Calculated properties

Within rev-vdW-DF2, AlF adsorbed on Al/Co-terminated CoAl(110) is found to have a zero-point energy change on adsorption of 0.05 eV, a net Bader charge on the adsorbate of 0.74 e, a work function change on adsorption (one adsorbate per 0.91 nm²) of 0.49 eV and a highest harmonic wavenumber of the adsorbate of 827 cm-1.
Within rev-vdW-DF2, CH<sub>3</sub>OH(ads) on Al<sub>3</sub>Ti(110) with Al termination is found to have a zero-point energy change on adsorption of 0.04 eV, a net Bader charge on the adsorbate of -0.13 e, a work function change on adsorption (one adsorbate per 1.4 nm²) of -0.54 eV and a highest harmonic wavenumber of the adsorbate of 3397 cm-1.
Within rev-vdW-DF2, adsorbed CH<sub>3</sub>Cl on Mo(110) is found to have a zero-point energy change on adsorption of 0.01 eV, a net Bader charge on the adsorbate of -0.13 e, a work function change on adsorption (one adsorbate per 1.12 nm²) of -0.75 eV and a highest harmonic wavenumber of the adsorbate of 3105 cm-1.
Within rev-vdW-DF2, MoCl<sub>4</sub>(ads) on Mo<sub>5</sub>Si<sub>3</sub>(110) with Si termination (remark: a bond is so stretched that an adsorbate may be little more than its pieces; some starts fell apart, so it may be short-lived) is found to have a zero-point energy change on adsorption of 0.04 eV, a net Bader charge on the adsorbate of -1.34 e, a work function change on adsorption (one adsorbate per 1.01 nm²) of 0.52 eV and a highest harmonic wavenumber of the adsorbate of 344 cm-1.
SiHI<sub>3</sub> on the Si-terminated (111) surface of C54-phase TiSi<sub>2</sub> was studied in rev-vdW-DF2 (remark: some starts fell apart, so it may be short-lived), where its zero-point energy change on adsorption equals 0.01 eV, its net Bader charge on the adsorbate equals -0.02 e, its work function change on adsorption (one adsorbate per 1.36 nm²) equals -0.42 eV and its highest harmonic wavenumber of the adsorbate equals 2155 cm-1.
Within rev-vdW-DF2, CH<sub>3</sub>I on Si-terminated tetragonal MoSi<sub>2</sub>(112) is found to have a zero-point energy change on adsorption of 0.02 eV, a net Bader charge on the adsorbate of 0.11 e, a work function change on adsorption (one adsorbate per 1.24 nm²) of -0.57 eV and a highest harmonic wavenumber of the adsorbate of 3106 cm-1.
Within rev-vdW-DF2, surface-bound Al(N(CH<sub>3</sub>)<sub>2</sub>)2I on Al<sub>3</sub>Ta(110) with aluminum termination is found to have a zero-point energy change on adsorption of 0.05 eV, a net Bader charge on the adsorbate of -0.90 e, a work function change on adsorption (one adsorbate per 1.4 nm²) of -0.29 eV and a highest harmonic wavenumber of the adsorbate of 3012 cm-1.
Within rev-vdW-DF2, SiH<sub>2</sub>Cl<sub>2</sub> on Ni-terminated δ-Ni<sub>2</sub>Si(100), indexed with b < a < c is found to have a zero-point energy change on adsorption of -0.04 eV, a net Bader charge on the adsorbate of -0.10 e, a work function change on adsorption (one adsorbate per 1.05 nm²) of 0.59 eV and a highest harmonic wavenumber of the adsorbate of 1791 cm-1.
Ta(CH<sub>3</sub>O)<sub>5</sub>(ads) on TaSi<sub>2</sub>(10-12) with Si termination was studied in rev-vdW-DF2, where its zero-point energy change on adsorption equals 0.06 eV, its net Bader charge on the adsorbate equals -1.44 e, its work function change on adsorption (one adsorbate per 2.04 nm²) equals -1.15 eV and its highest harmonic wavenumber of the adsorbate equals 3037 cm-1.
Within rev-vdW-DF2, Ir(cod)Cp adsorbed on Ir(211) (cod: 1,5-cyclooctadiene) is found to have a zero-point energy change on adsorption of -0.02 eV, a net Bader charge on the adsorbate of 0.35 e, a work function change on adsorption (one adsorbate per 1.82 nm²) of -1.38 eV and a highest harmonic wavenumber of the adsorbate of 3141 cm-1.
CH<sub>3</sub>NH<sub>2</sub>(ads) on RhAl(110) with Al/Rh termination was studied in rev-vdW-DF2, where its zero-point energy change on adsorption equals 0.08 eV, its net Bader charge on the adsorbate equals -0.07 e, its work function change on adsorption (one adsorbate per 1.01 nm²) equals -0.97 eV and its highest harmonic wavenumber of the adsorbate equals 3357 cm-1.
single-atom Cl adsorbate on the Co(0001) facet was studied in rev-vdW-DF2, where its zero-point energy change on adsorption equals 0.03 eV, its net Bader charge on the adsorbate equals -0.50 e, its work function change on adsorption (one adsorbate per 0.85 nm²) equals -0.04 eV and its highest harmonic wavenumber of the adsorbate equals 235 cm-1.
Within rev-vdW-DF2, Al(N(CH3)2)2(EtCp) adsorbed on Al/Ni-terminated NiAl(110) is found to have a zero-point energy change on adsorption of 0.06 eV, a net Bader charge on the adsorbate of -0.34 e, a work function change on adsorption (one adsorbate per 1.64 nm²) of -0.77 eV and a highest harmonic wavenumber of the adsorbate of 3151 cm-1.
cyclo-CH(SiH<sub>3</sub>)CHCHCHCH adsorbed on the Ni/Si-terminated NiSi(111) surface was studied in rev-vdW-DF2, where its zero-point energy change on adsorption equals 0.02 eV, its net Bader charge on the adsorbate equals -1.89 e, its work function change on adsorption (one adsorbate per 1.16 nm²) equals -0.28 eV and its highest harmonic wavenumber of the adsorbate equals 3016 cm-1.
Within rev-vdW-DF2, AlHI2 adsorbed on Al/Sc-terminated Al3Sc(111) (remark: some starts fell apart, so it may be short-lived) is found to have a zero-point energy change on adsorption of 0.01 eV, a net Bader charge on the adsorbate of -0.89 e, a work function change on adsorption (one adsorbate per 1.16 nm²) of 0.24 eV and a highest harmonic wavenumber of the adsorbate of 1848 cm-1.
Ru(tmm)(CO)3 adsorbed on Ru/Si-terminated CsCl-type RuSi(110) (tmm: trimethylenemethane) was studied in rev-vdW-DF2, where its zero-point energy change on adsorption equals 0 eV, its net Bader charge on the adsorbate equals 0.02 e, its work function change on adsorption (one adsorbate per 1.7 nm²) equals -0.13 eV and its highest harmonic wavenumber of the adsorbate equals 3147 cm-1.
adsorbed BH<sub>2</sub>Cl on Ru(0001) was studied in rev-vdW-DF2, where its zero-point energy change on adsorption equals 0 eV, its net Bader charge on the adsorbate equals -0.34 e, its work function change on adsorption (one adsorbate per 1.02 nm²) equals -0.23 eV and its highest harmonic wavenumber of the adsorbate equals 1716 cm-1.
the CH<sub>3</sub>OH adsorbate on a Sc/Si-terminated ScSi(010) slab (bulk axes c < a < b) was studied in rev-vdW-DF2 (remark: the program warned about an electronic state), where its zero-point energy change on adsorption equals 0.04 eV, its net Bader charge on the adsorbate equals -0.10 e, its work function change on adsorption (one adsorbate per 1.16 nm²) equals -0.35 eV and its highest harmonic wavenumber of the adsorbate equals 3361 cm-1.
Within rev-vdW-DF2, SiH<sub>2</sub>Br<sub>2</sub>(ads) on Mo<sub>3</sub>Si(110) with Si termination (remark: some starts fell apart, so it may be short-lived) is found to have a zero-point energy change on adsorption of -0.02 eV, a net Bader charge on the adsorbate of -0.50 e, a work function change on adsorption (one adsorbate per 1.35 nm²) of 0.28 eV and a highest harmonic wavenumber of the adsorbate of 1511 cm-1.
Within rev-vdW-DF2, cyclo[CH2CH2CH2CH2CH2CH2CH2CH2] adsorbed on Cu(111) is found to have a zero-point energy change on adsorption of -0.04 eV, a net Bader charge on the adsorbate of -0.04 e, a work function change on adsorption (one adsorbate per 0.9 nm²) of -0.53 eV and a highest harmonic wavenumber of the adsorbate of 2973 cm-1.
Within rev-vdW-DF2, SiH<sub>3</sub>OC(CH<sub>3</sub>)(CHC(CH<sub>3</sub>)(O))/CoSi(100) (Co/Si termination) (remark: a lower, chelated state may have been missed) is found to have a zero-point energy change on adsorption of -0.03 eV, a net Bader charge on the adsorbate of -0.85 e, a work function change on adsorption (one adsorbate per 1.17 nm²) of -0.44 eV and a highest harmonic wavenumber of the adsorbate of 3066 cm-1.
CH<sub>3</sub>NH<sub>2</sub> on Si-terminated tetragonal WSi<sub>2</sub>(112) was studied in rev-vdW-DF2, where its zero-point energy change on adsorption equals 0.09 eV, its net Bader charge on the adsorbate equals 0.01 e, its work function change on adsorption (one adsorbate per 1.24 nm²) equals -1.09 eV and its highest harmonic wavenumber of the adsorbate equals 3362 cm-1.
Within rev-vdW-DF2, Al(CH3CH(CH2)CH3)2(dmap) adsorbed on Al-terminated θ-CuAl2(001) (dmap: 1-dimethylamino-2-propoxide) is found to have a zero-point energy change on adsorption of -0.02 eV, a net Bader charge on the adsorbate of -0.58 e, a work function change on adsorption (one adsorbate per 1.83 nm²) of -0.49 eV and a highest harmonic wavenumber of the adsorbate of 3025 cm-1.
Within rev-vdW-DF2, CH<sub>3</sub>I(ads) on RuAl(100) with Al termination is found to have a zero-point energy change on adsorption of 0 eV, a net Bader charge on the adsorbate of -0.15 e, a work function change on adsorption (one adsorbate per 1.07 nm²) of -0.34 eV and a highest harmonic wavenumber of the adsorbate of 3099 cm-1.